Simulation summary

VMoP2 [Imm2, No. 44] | r2SCAN meta-GGA | Im ε_inter at ħω = 3 eV 13 | Im ε_inter at ħω = 5 eV 14